Compound & Space group & System & Method & Remark & Result \\
\hline
monoclinic Ge3Si13 & Pm, monoclinic & +1.5% biaxial strain in the (001) plane & Tersoff (force field) & - & strain energy Es 5.908 meV per atom; direction-averaged in-plane stress σip (positive for tension) 3.015 GPa \\
MnBi2Te4 (manganese bismuth telluride) & - & two-dimensional structure, +3% biaxial strain in its plane & SevenNet-0 (machine-learned potential) & - & strain energy Es 8.951 meV per atom; mean normal membrane stress (tension positive) 1.917 N/m \\
SnSiO4 & Cmmm & -1.6% uniaxial strain along [100] & rigid-ion Morse (force field) & - & strain energy Es 2.648 meV per atom; σ (uniaxial, tension positive) -5.298 GPa \\
B1 FeO & - & +0.8% biaxial strain in the (111) plane & MACE-MPA-0 (machine-learned potential) & - & strain energy Es 1.149 meV per atom; direction-averaged in-plane stress σip (positive for tension) 2.096 GPa \\
trigonal LaLuO3 (lanthanum lutetium oxide) & P3m1, trigonal & +1.5% uniaxial strain along [11-20], other dimensions held & PET-OMat-S (machine-learned potential) & - & strain energy Es 2.021 meV per atom; σ (uniaxial, tension positive) 2.935 GPa \\
monoclinic Ti2PtNiSi2 (titanium platinum nickel silicide) & P2_1/m, monoclinic & +2.25% shear strain between [100] and [010] & MACE-MPA-0 (machine-learned potential) & - & strain energy Es 2.821 meV per atom; shear stress τ 2.822 GPa \\
Ge2BiSbTe5 & R3m & +1.6% biaxial strain in the (0001) plane, other dimensions held & LDA & - & strain energy Es 4.783 meV per atom; direction-averaged in-plane stress σip (positive for tension) 1.551 GPa \\
HfSSe & - & sheet, +1.6% uniaxial strain along a shortest lattice vector & GGA-PBE & - & strain energy Es 2.338 meV per atom; uniaxial stress as force per unit width (positive for tension) 1.185 N/m \\
tetragonal KLaZrTiO6 & I-4, tetragonal & +3% biaxial strain in the (001) plane, other dimensions held & r²SCAN & - & strain energy Es 25.76 meV per atom; direction-averaged in-plane stress σip (positive for tension) 10.31 GPa \\
rhombohedral MgCdSn2O6 (magnesium cadmium tin oxide) & R3, rhombohedral & +1.5% biaxial strain in the (11-20) plane & GGA-PBE & - & strain energy Es 3.506 meV per atom; direction-averaged in-plane stress σip (positive for tension) 3.089 GPa \\
t-ZrO2 & - & +1.2% biaxial strain in the (001) plane & rigid-ion Morse (force field) & doubtful & strain energy Es 7.242 meV per atom; direction-averaged in-plane stress σip (positive for tension) 8.581 GPa \\
monoclinic Mg2CdZn5O8 (magnesium cadmium zinc oxide) & Cm, monoclinic & +1% biaxial strain in the (001) plane, other dimensions held & MACE-MPA-0 (machine-learned potential) & - & strain energy Es 1.986 meV per atom; direction-averaged in-plane stress σip (positive for tension) 2.413 GPa \\
WMo3N4 & C2/m & -0.75% biaxial strain in the (001) plane & PET-OMAD-S (machine-learned potential) & - & strain energy Es 2.339 meV per atom; direction-averaged in-plane stress σip (positive for tension) -5.241 GPa \\
L12 PtAu3 & Pm-3m & -1% uniaxial strain along [111] & MACE-MPA-0 (machine-learned potential) & - & strain energy Es 0.664 meV per atom; σ (uniaxial, tension positive) -1.214 GPa \\
monoclinic Na2Ag3Cl5 (sodium silver chloride) & C2/m, monoclinic & -3% biaxial strain in the (100) plane & SevenNet-l3i5 (machine-learned potential) & - & strain energy Es 5.445 meV per atom; direction-averaged in-plane stress σip (positive for tension) -1.314 GPa \\
orthorhombic PbSnSTe & Pmm2, orthorhombic & +1% biaxial strain in the (001) plane & SevenNet-l3i5 (machine-learned potential) & - & strain energy Es 1.091 meV per atom; direction-averaged in-plane stress σip (positive for tension) 0.542 GPa \\
orthorhombic HfWSbP & Imm2, orthorhombic & +2.4% biaxial strain in the (001) plane & PET-MAD-S 1.6 (machine-learned potential) & - & strain energy Es 17.53 meV per atom; direction-averaged in-plane stress σip (positive for tension) 6.043 GPa \\
orthorhombic intermetallic MnFe2Co8Ni & Cmm2, orthorhombic & -2.4% biaxial strain in the (001) plane & GGA-PBE & doubtful & strain energy Es 9.633 meV per atom \\
MoS2 (molybdenum sulfide) & - & two-dimensional structure, +3% uniaxial strain along a shortest lattice vector & revPBE & - & strain energy Es 8.940 meV per atom; uniaxial stress as force per unit width (positive for tension) 3.179 N/m \\
orthorhombic Ba2In2O5 (barium indium oxide) & Ima2, orthorhombic & -1.5% uniaxial strain along [100] & GGA-PBEsol & - & strain energy Es 1.085 meV per atom; σ (uniaxial, tension positive) -1.305 GPa \\
monoclinic HfTiC2 (hafnium titanium carbide) & C2/m, monoclinic & +3.6% biaxial strain in the (100) plane, other dimensions held & PET-OMAD-S (machine-learned potential) & - & strain energy Es 47.21 meV per atom; direction-averaged in-plane stress σip (positive for tension) 17.64 GPa \\
tetragonal AlPO4 & I-4, tetragonal & -2.25% biaxial strain in the (001) plane & MACE-MPA-0 (machine-learned potential) & - & strain energy Es 2.068 meV per atom; direction-averaged in-plane stress σip (positive for tension) -0.893 GPa \\
orthorhombic Mg3ZnS3Se & Pmm2, orthorhombic & -3% biaxial strain in the (001) plane & PET-MAD-S 1.6 (machine-learned potential) & - & strain energy Es 8.322 meV per atom; direction-averaged in-plane stress σip (positive for tension) -2.015 GPa \\
hexagonal Ge3Si & P-6m2, hexagonal & +2% uniaxial strain along [0001] & GGA-PBEsol & - & strain energy Es 4.332 meV per atom; σ (uniaxial, tension positive) 3.179 GPa \\
4H-Ge & P6_3/mmc, hexagonal & +1.2% biaxial strain in the (0001) plane & GFN1-xTB (tight binding) & - & strain energy Es 3.001 meV per atom; direction-averaged in-plane stress σip (positive for tension) 1.573 GPa \\
monoclinic ScAlB2N4 & Pm, monoclinic & -2% uniaxial strain along [001] & GGA-PBEsol & - & strain energy Es 3.100 meV per atom; σ (uniaxial, tension positive) -5.697 GPa \\
orthorhombic Y3TaO7 (yttrium tantalum oxide) & C222_1, orthorhombic & +2% uniaxial strain along [010], other dimensions held & CHGNet 0.3.0 (machine-learned potential) & - & strain energy Es 3.944 meV per atom; σ (uniaxial, tension positive) 4.541 GPa \\
CaMnO2 & C2/m & -2.4% biaxial strain in the (001) plane, other dimensions held & PET-OMat-S (machine-learned potential) & - & strain energy Es 14.10 meV per atom; direction-averaged in-plane stress σip (positive for tension) -7.756 GPa \\
rhombohedral Ge7Si3 & R3m, rhombohedral & +1.5% uniaxial strain along [0001] & GGA-PBE & - & strain energy Es 2.203 meV per atom; σ (uniaxial, tension positive) 2.088 GPa \\
tetragonal intermetallic PtNi3Al4 & P4/mmm, tetragonal & +0.8% biaxial strain in the (001) plane & GGA-PBEsol & doubtful: it includes the strain energy of another functional's geometry & strain energy Es 1.561 meV per atom \\
orthorhombic Ta2VTiSi4 (tantalum vanadium titanium silicide) & Pmm2, orthorhombic & +4.5% shear strain between [010] and [001] & PET-OMat-S (machine-learned potential) & - & strain energy Es 9.970 meV per atom; shear stress τ 4.819 GPa \\
monoclinic Ga3AlN4 (gallium aluminum nitride) & Cm, monoclinic & +2% biaxial strain in the (001) plane, other dimensions held & GFN1-xTB (tight binding) & - & strain energy Es 6.939 meV per atom; direction-averaged in-plane stress σip (positive for tension) 4.133 GPa \\